Computed values

Crystal, Symmetry, Theory, Result
LaMg16Al12, I-43m, r2SCAN, optical absorption per unit volume of a small spherical particle in water between 400 and 700 nm 7.0 μm²/μm³; optical absorption per unit volume of a small spherical particle in water between 700 and 1350 nm 2.1 μm²/μm³
Cs3Pb2F7, I4/mmm, r2SCAN, formation energy -2.72 eV atom⁻¹